Calculated properties

* Ta2O3F3 in R-3m, no. 166: DFT-r2SCAN ΔHf -3.23 eV/atom
* Sc3AlH in Pm-3m, no. 221: DFT-r2SCAN ΔHf -0.39 eV/atom
* Ba2SmMoO6 in C2/m, no. 12: r2SCAN+U ΔHf -3.03 eV/atom
* Ba2GeO3(TeO3) in P2_12_12_1, no. 19: DFT-HSE06 ΔHf -2.15 eV/atom
* Pr4Sn3Sb8 in C2/m, no spin: DFT-r2SCAN ΔHf -0.78 eV/atom
* Na2CuAsS4 in I-4, no. 82: r2SCAN+rVV10 ΔHf -0.69 eV/atom
* Cs5SnP3 in P2_1/c, no. 14: r2SCAN+rVV10 ΔHf -0.51 eV/atom
* CaCuO2 in C2/m, no. 12: r2SCAN+U ΔHf -2.02 eV/atom
* BaCaV2O7 in Pnma, no. 62: r2SCAN+rVV10 ΔHf -3.07 eV/atom
* NaNbO2 in P6_3/mmc, no. 194: r2SCAN+rVV10 ΔHf -2.54 eV/atom
* BaCu2As4 in I4/mmm, no. 139: r2SCAN+rVV10 ΔHf -0.40 eV/atom
* Ca6RuBi2 in P21/c: DFT-r2SCAN ΔHf -0.44 eV/atom
* PdCu3Be4 in I4/mmm: revTPSS ΔHf -0.22 eV/atom
* Na2Ni3O7 in P-1, no. 2: r2SCAN+U+rVV10 ΔHf -1.06 eV/atom
* HgZnSe2 in I-42d, no. 122: DFT-HSE06 ΔHf -0.59 eV/atom
* FeCo6Cu in Fm-3m: DFT-r2SCAN ΔHf 0.06 eV/atom
* Sr3Pd2Cu in P-3m1: DFT-r2SCAN ΔHf -0.34 eV/atom
* RuB2 in R-3m, no. 166: vdW-DF3-opt2 ΔHf -0.20 eV/atom
* V2MoO6 in P4_2/mnm, no. 136: DFT-r2SCAN ΔHf -2.45 eV/atom
* defect chalcopyrite HgIn2Se4: r2SCAN+rVV10 ΔHf -0.58 eV/atom
* CaDyTe2 in P4/mmm: DFT-r2SCAN ΔHf -1.70 eV/atom
* Ti10O13N3 in Cmcm, no. 63: DFT-r2SCAN ΔHf -2.93 eV/atom
* CuCdPt2O6 in Cmmm, no. 65: r2SCAN+rVV10 ΔHf -0.89 eV/atom
* CaPt2Al2 in I4/mmm, no. 139: DFT-r2SCAN ΔHf -1.11 eV/atom